HISS predicts that S3Se5TaW3 [Cm, No. 8] has a N(E) within ~0.4 eV of E_F of 0.223 states/eV per atom.
DFT-HSE06 predicts that B2CrIr5Sc2 [P4/mbm, No. 127] has a largest local spin magnetic moment μ_spin of 2.983 μB.
DFT-PBEsol gives the (001) surface of F6MoNa [Fm-3m, No. 225] (film 4.2 angstroms in thickness) an ionization energy of 5.22 eV.
DFT-HSE06 predicts that Pd7Cu2 [P-31m] has a N(E) within ~0.4 eV of E_F of 0.827 states/eV per atom, a G_VRH of 37.42 GPa, an aggregate Young's modulus Y (VRH) of 104.4 GPa, an elastic stiffness constant C11 of 233.0 GPa, an elastic stiffness constant C12 of 141.1 GPa and an elastic stiffness constant C13 of 120.8 GPa.
DFT-r2SCAN predicts that a neutral N interstitial in CaRu6P4 [P-6m2] (33-atom cell, from the pure elements) has an E_f of 1.78 eV.
DFT-r2SCAN predicts that Fe4MoRh [F-43m, No. 216] (remark: doubtful) has a N(E) within ~0.4 eV of E_F of 0.895 states/eV per atom, a spin polarization near E_F of -38.03 % and a largest local spin magnetic moment μ_spin of 2.605 μB.
DFT-r2SCAN predicts that a S_P center (next to 1 B) in AlBInP3 [P3m1, No. 156] (1 in every 27 substituted) has a lattice parameter along the a axis of 3.750 Å, a c-axis length of 9.440 Å, a mean separation between the doped site and its nearest neighbour (NN) of 2.026 Å and an atomic volume change ΔΩ/Ω_0 of -0.267 %.
DFT-HSE06 predicts that Si substituting for As in wurtzite InAs [P63mc] (6.25% Si) (remark: doubtful) has a net spin magnetic moment per cell of 0.250 μB and a largest local spin magnetic moment μ_spin of 0.041 μB.
DFT-r2SCAN predicts that a neutral V_Bi center (site 3 of 3) in Bi3Ge4InTe10 [Pm, No. 6] (36 atoms per supercell) has a N(E) within ~0.4 eV of E_F of 0.315 states/eV per atom.
DFT-r2SCAN predicts that a neutral O_i center in Br6Cs2Ta [Fm-3m, No. 225] (36 atoms per supercell) has a maximum atomic displacement in the host lattice of 0.854 Å.
DFT-r2SCAN gives the (100) surface of CoSiTa4 [I422, No. 97] (film 9.2 angstroms in thickness) a mean nearest-neighbour (NN) spacing of 2.535 Å, a film thickness (nucleus to nucleus) of 7.645 Å and a minimum interatomic distance of 2.447 Å.
r2SCAN-L predicts that an Al_Sn center in Cd3Se4Sn [I-42m, No. 121] (1 in every 4 substituted) (remark: doubtful: it includes the strain energy of another functional's geometry) has a substitution energy of -0.59 eV.
DFT-PBEsol predicts that the (11-20) surface of Ag2Pd7 [P-31m, No. 162] (film 9.6 angstroms in thickness) has a WF of 5.00 eV.
DFT-PBEsol gives a (110) film of YScPd2 (about 7 Å thick, with Pt for the outermost Pd) a mean nearest-neighbour (NN) spacing of 2.782 Å, a height difference Δz between the highest and lowest atoms of 4.997 Å and a separation between a replacement atom and the closest atom in the rest of the thin film of 2.655 Å.
BEEF-vdW gives AgCrSrTe3 [P21/m, No. 11] (remark: doubtful: it includes the strain energy of another functional's geometry) a ΔH_f of -0.64 eV per atom.
HSEsol gives AgRuTi4 [P4/mmm, No. 123] a N(E) within ~0.2 eV of E_F of 0.396 states/eV per atom.
SevenNet-l3i5 (machine-learned potential) gives B2Co2Mg [I4/mmm, No. 139] a G_VRH of 59.14 GPa, an aggregate Young's modulus Y (VRH) of 159.6 GPa, an elastic stiffness constant C11 of 291.1 GPa, an elastic stiffness constant C12 of 160.9 GPa, an elastic stiffness constant C13 of 113.6 GPa and an elastic stiffness constant C33 of 248.0 GPa.
DFT-HSE06 predicts that a Sr_Zr center in K2NiF4-type Ba2O4Zr (1 in every 5 substituted) (remark: doubtful: it includes the strain energy of another functional's geometry) has a substitution energy of 9.48 eV.
DFT-r2SCAN gives a neutral Ti vacancy (next to 7 Co, 1 Ta and 6 Ti) in Ti6TaCo5 [Immm] (24-atom cell) a N(E) within ~0.4 eV of E_F of 0.704 states/eV per atom, a spin polarization near E_F of 18.52 % and a largest local spin magnetic moment μ_spin of 1.178 μB.
DFT-HSE06 predicts that a Bi_Sn center in antiperovskite Ca3OSn [Pm-3m, No. 221] (with 25% bismuth) has a calculated width of the largest electronic gap close to E_F of 0.489 eV and a calculated E_LUMO − E_HOMO of 0.000 eV.
DFT-r2SCAN gives a neutral V_O center in LaO6OsRa2 [Fm-3m, No. 225] (30 atoms per supercell) (remark: not the ground state) a maximum atomic displacement in the host lattice of 0.101 Å.
SCAN+rVV10 predicts that Mg3ZnSe3Te [Pm] has an average volume per atom of 26.6 Å3/atom.
DFT-HSE06 predicts that HgSeTe2Zn2 [Cm, No. 8] has a ΔH_f of -0.53 eV per atom.
DFT-r2SCAN gives a neutral v_V center in C3NTi2V2 [R-3m, No. 166] (32 atoms per supercell) a N(E) within ~0.4 eV of E_F of 0.309 states/eV per atom.